DFT results

Formula & Space group & System & Theory & Result \\
\hline
MgInZrN3 & P21/m & - & r²SCAN & calculated energy band gap 1.41 eV \\
orthorhombic Ba3 Ge4 Mn1 Sb2 & Cmcm & - & r²SCAN & net magnetization 0.00 μB/atom \\
orthorhombic Cr1 N3 Zn2 & Cmc2$_{1}$ & (100) slab & r²SCAN & surface energy σ 1.22 J/m2 \\
monoclinic Al1 Mn1 O5 Zr1 & P2$_{1}$/c & - & r²SCAN+U & calculated density 5.12 g/cm^3; decomposition energy ΔE$_{d}$ (compound minus competing phases) 59 meV/atom \\
monoclinic Ag2 Mn1 S1 Se3 & Pc & - & r²SCAN+rVV10 & calculated energy band gap 0.00 eV \\
triclinic Sr3 Te5 W1 & P-1 & - & r²SCAN+rVV10 & ΔH$_{f}$ -1.34 eV/atom \\
Re3Si & R-3c & (02-21) surface & PBEsol & surface energy σ 2.51 J/m2 \\
orthorhombic Ca1 Cu1 F6 O1 V1 & Ima2 & - & r²SCAN & G 22 GPa; Young modulus 59 GPa \\
monoclinic Os1 Pd1 S3 & P2/m & - & PET-MAD, harmonic, on a structure that the potential relaxed and DFT didn't & MLIP-predicted lowest ω$_{opt}$(Γ) (< 0 if imaginary) -6 cm-1; ML-potential frequency of the top Gamma-point phonon excluding the LO shift 493 cm-1; lowest cell-doubling zone-boundary phonon frequency (MLIP, imaginary modes shown as negative) -22 cm-1; largest imaginary phonon frequency from a machine-learning potential (given as negative, 0 if none) -22 cm-1; MLIP maximum phonon frequency 493 cm-1 \\
rhombohedral Mg1 N2 V1 & R-3m & non-spin-polarized & r²SCAN & volume per atom 9.2 Å3/atom \\
trigonal W1 Zr1 & P321 & - & r²SCAN & volume per atom 19.6 Å3/atom \\
cubic Co6 Pd1 Pt1 & Fm-3m & - & PBEsol & calculated density 11.63 g/cm^3; decomposition energy ΔE$_{d}$ (compound minus competing phases) 57 meV/atom; electronic DOS g(E$_{F}$) 1.29 per eV per atom \\
monoclinic As4 Co1 Fe1 Rh1 Sb1 & P2$_{1}$/c & - & r²SCAN+rVV10 & volume per atom 16.5 Å3/atom \\
monoclinic Ga1 In1 N4 Zn3 & C2 & - & r²SCAN & volume per atom 15.1 Å3/atom \\
monoclinic Ga2 O3 & Cc & (201) slab & r²SCAN & surface energy σ 0.94 J/m2 \\
monoclinic Ge1 O4 Ta1 & Cc & - & r²SCAN & net magnetization 0.00 μB/atom \\